1. I1 Pb2 Sb1 in P3m1: r2SCAN meta-GGA calculated smallest direct gap 0.638 eV
2. Cu2CoSnS4 in Fmm2, +2% biaxial strain in the (001) plane, other dimensions held: PET-OMat-S+D3(BJ) (machine-learned potential) energy relative to the unstrained cell 8.308 meV/atom, mean in-plane stress, positive in tension 3.385 GPa
3. Au2 Ge2 Th1 in P4/nmm: DFT (PBEsol) volume 20.1 Å³ per atom
4. ScAlN2 in Pna21: DFT (PBE) lattice constant a 5.780 Å, lattice constant b 6.781 Å, lattice constant c 5.030 Å, density 3.367 g/cm³, mean distance to the nearest neighbour 1.946 Å